DFT results

formula & symmetry & method & theoretical E$_{g}$ (direct) [eV] \\
\hline
W$_{3}$Sr$_{2}$Cs$_{2}$O$_{12}$ & No. 5 & r2SCAN & 5.29 \\
CsAu & Cmcm & r2SCAN+rVV10 & 0.32 \\
HfK$_{2}$Se$_{3}$ & No. 148 & HSE06 & 2.90 \\
Y$_{2}$C$_{2}$O$_{10}$S & No. 15 & r2SCAN & 5.54 \\